With optB88-vdW on rev-vdW-DF2 geometries, we obtain for an ordered monolayer of the phosphonic acid C12H27O3P (R-PO(OH)2 → RPO3H* + H*, R = dodecyl, H* on a surface anion) on bare AlN(10-10) (2.59 molecules per nm², 2 per cell) (remark: this kind of calculation missed its lab check; such changes were mostly too negative; protons moved, so the layer isn't quite the equation's product) a Φ_coated − Φ_uncoated (step in E_vac at zero band bending) of 1.14 eV.
With rev-vdW-DF2, we obtain for an ordered monolayer of the carboxylic acid C11H5F17O2 (R-COOH → RCOO* + H*, R = 1H,1H,2H,2H-perfluorodecyl, H* on a surface anion) on bare tetragonal SrTiO3(001), SrO-ended (molecules packed at 1.65 per nm², 1 to a cell) (remark: this kind of calculation missed its lab check; such changes were mostly too negative) a Φ_coated − Φ_uncoated (step in E_vac at zero band bending) of 1.24 eV.